DFT results

Calculations on the initial uptake of RuO4 with no inhibitor on a-WO₃ vs. a-SiO₂ substrate pair (the former modeling W native oxide with 4.1 OH/nm², the latter with 4.1 OH/nm²) (gas-phase precursor at a pressure of 10 Pa) with transition-state theory on HSE06-D3(BJ)//r²SCAN+rVV10 (no better than guessing on published processes) (remark: r2SCAN+rVV10 missed its lab check on sticking probabilities; first steps on ideal surfaces, not a film's selectivity; one patch of a glass that a learned potential made; the limits are for a further step that takes 1 s or no time; the slab has a lower form; this approach missed its lab check on selectivity; uptake on oxidised W may be too low) yield a log₁₀ of uptake rate on oxidized W over SiO₂ (lower limit, 150 °C) of -7.3, a log₁₀ of uptake rate on oxidized W over SiO₂ (lower limit, 250 °C) of -8.1, a log₁₀ of uptake rate on oxidized W over SiO₂ (lower limit, 350 °C) of -8.7, an upper end of the estimated range of log10 of the oxidized W to SiO₂ uptake rate ratio at 150 °C of 13.0, an upper end of the estimated range of log10 of the oxidized W to SiO₂ uptake rate ratio at 250 °C of 12.8 and an upper end of the estimated range of log10 of the oxidized W to SiO₂ uptake rate ratio at 350 °C of 12.7.